Computed values

r²SCAN predicts that V<sub>5</sub>W<sub>5</sub>Si<sub>6</sub> (Cm, No. 8) has a phonon-limited resistivity at 300 K of 137.1 μΩ cm.

r²SCAN gives the (111) face of PrOs<sub>2</sub> (Fd-3m, No. 227) a surface energy of 1.52 J/m².

r2SCAN+rVV10 predicts that YRu<sub>2</sub>Si<sub>2</sub> (I4/mmm, No. 139) has a highest plasma frequency of any direction of 5.60 eV and a difference between the highest and the lowest plasma frequency of 1.32 eV.

r2SCAN+U predicts that BeCoCr<sub>4</sub>O<sub>8</sub> (F-43m, No. 216) has a shear modulus of 91 GPa and a Young's modulus of 236 GPa.

r2SCAN+rVV10 predicts that Ba<sub>6</sub>Y<sub>2</sub>CoTa<sub>3</sub>O<sub>18</sub> (R-3, No. 148) has a density of 7.07 g/cm³, an energy above competing phases of 27 meV/atom and a cohesive energy of 6.75 eV/atom.

r²SCAN predicts that GaAl<sub>11</sub>O<sub>17</sub> (P6<sub>3</sub>/mmc, No. 194) has a density of 3.44 g/cm³, an energy above competing phases of 62 meV/atom and a cohesive energy of 6.26 eV/atom.

r²SCAN gives Be2ScTaO6 (R-3) a density of 5.64 g/cm³, an energy above competing phases of 122 meV/atom and a cohesive energy of 6.82 eV/atom.

r²SCAN predicts that Ca<sub>3</sub>LaO<sub>4</sub> (I4<sub>1</sub>32, No. 214) has a least plasma energy over polarisations of 2.43 eV, a ratio of the second-greatest to the greatest of the three principal plasma energies of 1, a share of sunlight that a flat surface absorbs of 62 %, a transmittance of daylight through a film 10 nm thick of 94 %, a plasmonic quality −ε1/ε2 at 633 nm of 0.07 and a reflectance at 633 nm of 19 %.